DFT results

- Ge2Se3 (R-3m): r2SCAN+rVV10 mean Bader basin volume (Ge) 15.1 Å³, mean Bader basin volume (Se) 26.8 Å³
- rhombohedral Li₃CmS₃ (R3̄): DFT (r2SCAN) mean Bader basin volume (Li) 3.7 Å³, mean Bader basin volume (Cm) 19.5 Å³, mean Bader basin volume (S) 36.3 Å³
- orthorhombic Sc₆Co₂Zn (Immm): DFT (r2SCAN) mean Bader basin volume (Sc) 14.7 Å³, mean Bader basin volume (Co) 26.4 Å³, mean Bader basin volume (Zn) 33.0 Å³
- monoclinic Ba₃PoO₆ (P2₁/c): DFT (r2SCAN) mean Bader basin volume (Ba) 24.4 Å³, mean Bader basin volume (Po) 11.8 Å³, mean Bader basin volume (O) 16.0 Å³
- monoclinic Ca₈Pd₂Bi (C2/m): DFT (r2SCAN) mean Bader basin volume (Ca) 19.7 Å³, mean Bader basin volume (Pd) 62.0 Å³, mean Bader basin volume (Bi) 67.8 Å³
- Ag4BeF6 (Cc): DFT (r2SCAN) mean Bader basin volume (Ag) 17.8 Å³, mean Bader basin volume (Be) 1.3 Å³, mean Bader basin volume (F) 12.9 Å³
- monoclinic Pr₃RuI₃ (P2₁/m): r2SCAN+rVV10 mean Bader basin volume (Pr) 23.5 Å³, mean Bader basin volume (Ru) 32.9 Å³, mean Bader basin volume (I) 47.4 Å³
- (H6IO6)(HSO4) (P-1): r2SCAN+rVV10 mean Bader basin volume (H) 1.5 Å³, mean Bader basin volume (S) 3.5 Å³, mean Bader basin volume (I) 8.4 Å³, mean Bader basin volume (O) 16.3 Å³
- orthorhombic La₂Pd₂Pt₆Sb (Amm2): DFT (r2SCAN) mean Bader basin volume (La) 20.9 Å³, mean Bader basin volume (Pd) 17.7 Å³, mean Bader basin volume (Pt) 20.3 Å³, mean Bader basin volume (Sb) 20.0 Å³
- tetragonal TaPt₃Al₂ (P4/mmm): DFT (r2SCAN) mean Bader basin volume (Ta) 13.7 Å³, mean Bader basin volume (Pt) 21.9 Å³, mean Bader basin volume (Al) 5.1 Å³
- V5Mo4Ru (P4/mmm): DFT (r2SCAN) mean Bader basin volume (V) 10.4 Å³, mean Bader basin volume (Mo) 17.6 Å³, mean Bader basin volume (Ru) 18.5 Å³
- monoclinic Rb₂US₃ (C2/m): r2SCAN+rVV10 mean Bader basin volume (Rb) 27.8 Å³, mean Bader basin volume (U) 20.4 Å³, mean Bader basin volume (S) 33.7 Å³
- Pb3RuO7 (Cmmm): DFT (r2SCAN) mean Bader basin volume (Pb) 17.3 Å³, mean Bader basin volume (Ru) 10.1 Å³, mean Bader basin volume (O) 13.0 Å³
- Pt2CuSi4 (Cc): DFT (r2SCAN) mean Bader basin volume (Pt) 22.8 Å³, mean Bader basin volume (Cu) 12.3 Å³, mean Bader basin volume (Si) 13.4 Å³
- tetragonal Rb₂PtI₂Cl₄ (I4/mmm): r2SCAN+rVV10 mean Bader basin volume (Rb) 28.7 Å³, mean Bader basin volume (Pt) 15.6 Å³, mean Bader basin volume (I) 41.9 Å³, mean Bader basin volume (Cl) 29.8 Å³
- orthorhombic AgBiSe₂ (silver bismuth selenide) (Fdd2): r2SCAN+rVV10 mean Bader basin volume (Ag) 20.5 Å³, mean Bader basin volume (Bi) 23.5 Å³, mean Bader basin volume (Se) 27.7 Å³